HSE06 predicts that a Lu–Lu defect pair (Lu_Hf–Lu_Hf) in monoclinic HfO2 in P21/c (charge -1, spin 1/2, about C1 symmetry, nucleus: Lu with 7 O at 2.16 to 2.29 Å, part of the defect, 2.23 Å from the atom with the most spin) (remark: this charge is never the stable one; the isotropic part lacks core polarization) has a smallest-magnitude principal ¹⁷⁵Lu hyperfine value of -32.1 MHz, a principal ¹⁷⁵Lu hyperfine value (middle in size) of -34.2 MHz and a principal ¹⁷⁵Lu hyperfine value (largest in size) of -36.5 MHz.